Simulation summary

rhombohedral In₇PAs₆ (#160), -2% uniaxial strain along [11-20] / GGA-PBEsol / lowest optical phonon at the zone centre (negative if imaginary) 24.07 cm⁻¹
trigonal ordered BeZnS₁.₇₅Se₀.₂₅ (#156) / HSE06 / theoretical band gap 3.85 eV